[r²SCAN on r²SCAN+rVV10 geometries] amorphous HfO2 with a surface OH density of 6.7 nm⁻², surface Hf atom (bonded to 6 O, and to F of the adsorbate; 3.1 Å below the adsorbate-free surface's top heavy atom) beside intact adsorbed SiF4, adsorbed at a surface density of 0.84 × 10¹⁴ per cm² (remark: one small patch, and a learned potential made the glass): Hf Bader charge (ground state) = 2.70 e, net Bader charge of the core-ionized hafnium atom, core-hole charge included = 2.85 e